DFT results

HSE06 run on monoclinic HfO₂ [P2₁/c], Cuᵢ center, in its lowest form at each charge (remark: the supercell may bias an open shell's anisotropy; not checked against measurements) finished: formation energy change ΔE_form at the VBM for defect charge +2 and a -1.5% hydrostatic change in cell volume = 123 meV, formation energy change ΔE_form at the VBM for defect charge +2 and a +1.5% hydrostatic change in cell volume = -149 meV, strain-induced shift in formation energy under -2% in-plane biaxial strain on (001), q = +2, E_F = E_VBM = 190 meV, strain-induced shift in formation energy under +2% in-plane biaxial strain on (001), q = +2, E_F = E_VBM = -248 meV, formation energy change ΔE_form at the VBM for defect charge +2 (uniaxial stress ∥ [100], -1% strain) = 28 meV, formation energy change ΔE_form at the VBM for defect charge +2 (uniaxial stress ∥ [100], +1% strain) = -34 meV
HSE06 run on 4H-SiC, F_{C}–B_{Si} pair, in its lowest form at each charge (remark: not checked against measurements) finished: formation energy change ΔE_form at the VBM for defect charge +2 and a -1.5% hydrostatic change in cell volume = -54 meV, formation energy change ΔE_form at the VBM for defect charge +2 and a +1.5% hydrostatic change in cell volume = 47 meV, strain-induced shift in formation energy under -2% in-plane biaxial strain on (001), q = +2, E_F = E_VBM = 33 meV, strain-induced shift in formation energy for the lowest-energy defect orientation, uniaxial stress along [100], -1% strain, q = +2, E_F = E_VBM = 42 meV, strain-induced shift in formation energy for the lowest-energy defect orientation, uniaxial stress along [100], +1% strain, q = +2, E_F = E_VBM = 47 meV
HSE06 run on w-AlN, Oᵢ center, in its lowest form at each charge (remark: not checked against measurements) finished: formation energy change ΔE_form of the defect in charge state 0 for a -1.5% hydrostatic change in cell volume = 187 meV, formation energy change ΔE_form of the defect in charge state 0 for a +1.5% hydrostatic change in cell volume = -182 meV, change in defect formation energy at -2% biaxial strain in the (001) plane for charge state 0 = 167 meV, change in defect formation energy at +2% biaxial strain in the (001) plane for charge state 0 = -276 meV, formation energy at -1% strain under [100] uniaxial stress relative to the unstrained crystal, charge state 0, energetically most favourable orientation = 1 meV, formation energy at +1% strain under [100] uniaxial stress relative to the unstrained crystal, charge state 0, energetically most favourable orientation = -54 meV
HSE06 run on α-Al₂O₃ [R3̄c], Ag_{Al} center, in its lowest form at each charge (remark: not checked against measurements) finished: formation energy change ΔE_form at the VBM for defect charge -2 and a -1.5% hydrostatic change in cell volume = 366 meV, formation energy change ΔE_form at the VBM for defect charge -2 and a +1.5% hydrostatic change in cell volume = -361 meV, strain-induced shift in formation energy under -2% in-plane biaxial strain on (001), q = -2, E_F = E_VBM = 788 meV, strain-induced shift in formation energy under +2% in-plane biaxial strain on (001), q = -2, E_F = E_VBM = -1201 meV, strain-induced shift in formation energy for the lowest-energy defect orientation, uniaxial stress along [100], -1% strain, q = -2, E_F = E_VBM = 132 meV, strain-induced shift in formation energy for the lowest-energy defect orientation, uniaxial stress along [100], +1% strain, q = -2, E_F = E_VBM = -217 meV